Compound & System & Method & Remark & Result \\
\hline
5-atom Nb cluster on TiN(111) terminated by a complete NH layer at the positions of the next N layer & lowest-energy non-flat-lying structure & r2SCAN+rVV10 & an idealized termination & minimum Nb–Nb distance within the cluster 2.17 Å; nearest-neighbour distance to surface N 2.08 Å; total Bader charge of the cluster 2.79 e; net Hirshfeld spin moment of the cluster 0.0 μB; cluster adhesion energy referenced to the unrelaxed gas-phase cluster in its supported shape (positive means bound) 8.77 eV \\
Nb6 cluster adsorbed on clean TiC(100) & lowest-energy non-flat-lying structure & r2SCAN+rVV10 & - & minimum Nb–Nb distance within the cluster 2.37 Å; nearest-neighbour distance to surface C 2.00 Å; total Bader charge of the cluster 1.97 e; net Hirshfeld spin moment of the cluster 0.6 μB; cluster adhesion energy referenced to the unrelaxed gas-phase cluster in its supported shape (positive means bound) 15.63 eV \\
Nb_2 cluster on uncovered β-Mo$_2$N(001) & energetically preferred flat adsorption geometry & DFT (PBEsol) & - & minimum Nb–Nb distance within the cluster 2.59 Å; nearest-neighbour distance to surface N 2.00 Å; total Bader charge of the cluster 0.71 e; net Hirshfeld spin moment of the cluster 0.0 μB; cluster adhesion energy referenced to the unrelaxed gas-phase cluster in its supported shape (positive means bound) 9.57 eV \\